Calculated properties

Ag grain-boundary diffusion in the (11$\bar{2}$2)[1$\bar{1}$00] symmetric tilt GB of HCP Ru by r2SCAN (remark: this method missed its lab check) => E$_m$ of the Ag–vacancy complex on Ru sites, ∥ [1$\bar{1}$00] 2.17 eV, E$_m$ of the Ag–vacancy complex on Ru sites, ∥ [11$\bar{2}$$\bar{3}$] 1.65 eV